Calculated properties

When a single Au adatom on Ag(100) is calculated with r2SCAN+rVV10, the exchange-reaction energy with a surface atom is -0.067 eV. When a Si dangling bond (backed by two Si and one Ge, a centre of the Pb family) with added Cl near the interface of SiO2 on Si0.75Ge0.25(001) strained to Si (0.9 Å into the Si0.75Ge0.25 from interface 1) is calculated with HISS (remark: one site in one model; the site was built around H, so may be tight; a lower structure may be missing; not checked against measurements), the reaction energy ΔE of passivation by atom exchange with Cl2 molecules, for a Fermi level in the middle of the Si0.75Ge0.25 band gap (ΔE < 0 if exothermic) is -2.66 eV and the defect passivation reaction energy from HCl evolving 1/2 H2, exothermic negative, EF at midgap of Si0.75Ge0.25 is -1.64 eV. We ran optB86b-vdW on a bilayer of ZrSSe (Se-Zr-S from the bottom) on ZrSSe (S-Zr-Se from the bottom) in AbC AbC stacking (sites lettered from the bottom, anions in capitals) (remark: not checked against measurements; sensitive to the choice of valence shells) and found that its interlayer distance between facing atomic planes is 2.976 Å. We ran HSE06 on a Ti dopant on a Hf site complexed with a Sc dopant on a Hf site in monoclinic hafnia [#14] (charge 0, spin 1/2, about C1 symmetry, nucleus: O with 2 Hf at 2.15 to 2.23 Å and 1 Sc at 2.19 Å, with the most spin) (remark: a lower, rearranged state exists) and found that its ¹⁷O Fermi contact term is -44.9 MHz, its ¹⁷O dipolar hyperfine coupling T (A∥ = a_iso + 2T) is -120 MHz, its e²qQ/h for ¹⁷O is -14.1 MHz, its quadrupole asymmetry parameter is 0.10, its Voronoi spin population of the atom is 0.807 electrons and its local s-channel spin population (PAW-sphere projection) is 0.011 electrons. When HI* + O* → OH* + I* on the aluminum-terminated (100) surface of NiAl is calculated with r2SCAN+rVV10//rev-vdW-DF2 (remark: not checked against measurements), the ΔEr (each adsorbed species calculated separately) is -2.28 eV. When the homogeneous gas reaction BBr3 + GeH3 → BBr2 + GeH3Br (abstraction route) is calculated with ωB97X-D3(BJ), the molar reaction entropy ΔrS at T = 298 K and p = 1 bar is 15.1 J/(mol K) and the change in zero-point energy on reaction is 4.5 kJ/mol. We ran RPBE on r2SCAN geometries on the O recoil in IGZO (layered, Ga/Zn-ordered structure, axes b < a < c, bonded to 1 Ga and 3 In, 182-atom cell at 0 K, kicked about 3° off [010], 43° from pointing at a bonded neighbour, on a line that passes 0.2 Å from the O atom 3.3 Å ahead, one trajectory after a recoil of 15.7 eV) (remark: not checked against measurements; may depend on the k-points and the cell's size) and found that its stored defect energy after relaxation is 5.62 eV. We ran HSE06 on r2SCAN geometries on an O atom (bonded to 3 Ga; to 2 Ga and 1 Zn without the defect; 3.98 Å from the defect) at an O vacancy (charge 0; the missing O was bonded to 2 Ga and 1 Zn; nearest metals Ga at 1.4 Å, Ga at 1.6 Å, Zn at 2.4 Å, Ga at 3.1 Å and Ga at 3.3 Å) in a-GaZnO (Ga:Zn = 2:1) (remark: such values missed their lab check; a learned potential made the glass) and found that its ¹⁷O quadrupole coupling constant (C_Q) is 4.29 MHz. We ran optB88-vdW//rev-vdW-DF2 on the reaction Si2H6* → SiH3SiH2* + H* on Co/Si-terminated CoSi(100) precovered with 4.3 PF3 per nm² (1.17 nm² cell) (remark: the same calculation in rev-vdW-DF2 missed its lab check on clean surfaces' barriers) and found that its activation energy from the adsorbed reactant is 0.24 eV, its ETS − E(separately adsorbed products) is 0.03 eV, its ETS relative to the gas-phase reactant is -0.94 eV and its change in apparent activation energy relative to the clean surface, both measured from the gas phase is 0.89 eV. We ran RPBE on r2SCAN geometries on a vanadium dopant on a Si site in cobalt disilicide [#225] (remark: not checked against measurements) and found that its defect formation energy of dissolved V, chemical potentials fixed by bulk V and bulk Si is 0.04 eV. When gaseous Cu(HCOO)(dmap) (dmap: 1-dimethylamino-2-propoxide) is calculated with ωB97X-D3(BJ), the electric dipole moment is 5.61 D. We ran r2SCAN+rVV10//rev-vdW-DF2 on H2* dissociation to 2 H* on IrAl(110) (Al/Ir termination, 8.8 CH3/nm² precoverage) (1.02 nm² cell) (remark: not checked against measurements) and found that its ΔEr (each adsorbed species calculated separately) is -1.05 eV.